GdCr2Al20 intermetallic [Fd-3m] was studied in DFT (r2SCAN), where its log moment slope with log volume equals 1.13 and its hydrostatic bulk modulus equals 93.6 GPa.
Within DFT (r2SCAN), MoNi3Pt4 intermetallic [I4/mmm] is found to have a log moment slope with log volume of 2.46 and a hydrostatic bulk modulus of 246 GPa.
Mn2CoPd9 intermetallic [P4/mmm] was studied in DFT (r2SCAN), where its log moment slope with log volume equals 0.11 and its hydrostatic bulk modulus equals 167 GPa.
Ba5Al intermetallic [P4/mmm] was studied in DFT (r2SCAN), where its log moment slope with log volume equals 0.03 and its hydrostatic bulk modulus equals 11.2 GPa.